WRu3Ga2 in P4/mmm, #123 by hybrid DFT (HSE06) => density of electronic states g(E) within roughly 0.4 eV on either side of the Fermi level 0.368 states/eV per atom, maximum zone-centre vibrational frequency of the computational cell 258.6 cm⁻¹
HfNiGe in Pnma, #62 by SCAN => density of electronic states g(E) within roughly 0.4 eV on either side of the Fermi level 0.361 states/eV per atom